With PET-OMat-S+D3(BJ) (machine-learned potential), we obtain for SiSSe in P3m1, no. 156 a bulk modulus of 51 GPa.
Calculations on HfZrGe2O8 in I-4 with SevenNet-l3i5+D3(BJ) (machine-learned potential) yield a bulk modulus of 220 GPa.